Simulation summary

At the DFT (PBEsol) level, cubic Al8Pt5Ru3 (Pm-3m, #221) shows an optical constant k at λ = 193 nm of 1.833.
At the r2SCAN meta-GGA level, monoclinic InO4Ta (C2/m, #12) (remark: doubtful: two programs disagree under PBEsol) shows an optical constant k at λ = 193 nm of 1.276.
According to DFT (PBEsol), trigonal O6S2SeYb6 (P-31m, #162) has an optical constant k at λ = 193 nm of 1.366, a static refractive index n(0) averaged over directions of 2.309 and a birefringence Δn (ne − no) of -0.021.
At the TPSS level, Pt substituting for Ge (Pt(Ge)) in tetragonal GeS2 (P42/nmc, #137) (1 of 8 replaced) (remark: doubtful) shows an optical constant k at λ = 193 nm of 1.776.
According to r2SCAN meta-GGA, pyrochlore Sc2Si2O7 (Fd-3m) (remark: doubtful: two programs disagree under PBEsol) has an optical constant k at λ = 193 nm of 0.998.
According to v2-sregTM, B2 PtAl (Pm-3m) has an optical constant k at λ = 193 nm of 1.671.
According to DFT (PBEsol), tetragonal ordered Si0.5Ge0.5O2 (I-4, #82) (remark: doubtful: two programs disagree under PBEsol) has an optical constant k at λ = 193 nm of 0.424.
According to r²SCAN50, monoclinic ordered Cd0.2Hg0.2Mg0.3Zn0.3Se (Pm, #6) (remark: doubtful) has an optical constant k at λ = 193 nm of 1.062.